crystal & space group & theory & magnetic moment [μ_B/atom] \\
\hline
Ru8GeSi7 & Pm-3m & r²SCAN & 0.00 \\
Pd7Al12 & P3m1 & r²SCAN & 0.00 \\
K8H3O & R-3m & r2SCAN+rVV10 & 0.00 \\
Ac2GaN3 & Cmcm & r2SCAN+rVV10 & 0.00 \\
Li2HgGeTe4 & I-42m & r2SCAN+rVV10 & 0.00 \\
hydrogen trititanate & Cm & HSE06 & 0.00 \\
SrCaTe2 & R-3m & r2SCAN+rVV10 & 0.00 \\
Ta3W2PdSb & I4/mmm & r²SCAN & 0.00 \\
Sr2PtAuC8 & P-6m2 & r²SCAN & 0.00 \\
Mg13Cd7Zn14SnSe35 & P1 & HSE06 & 0.00 \\
Sr4CuO6 & C2/c & r²SCAN & 0.00 \\
Ni2GeAs2TeO12 & P312 & HSE06 & 0.00 \\